Simulation summary

r2SCAN with HSE06 band edges run on hafnium zirconate (HfZrO4) (Cmmm), Sr_Zr center (remark: a further charge may be stable) finished: most positive thermodynamically stable charge state = 0.00 e, lowest stable charge state = -2 e